Calculated properties

| Formula | Functional | W_sep [J m⁻²] | Work of adhesion (lesser of the work of separation and twice the metal surface energy) [J m⁻²] | Angle of contact [deg] | Interfacial separation [angstrom] |
|---|---|---|---|---|---|
| NiAl(110) on B-ended NbB2(0001) (aluminium diboride structure) | r²SCAN+rVV10 | 3.35 | 3.35 | 47 | 1.76 |
| Ag(001)/CoSi2(110) (fluorite structure) interface | r²SCAN+rVV10 | 2.31 | 2.31 | 38 | 2.11 |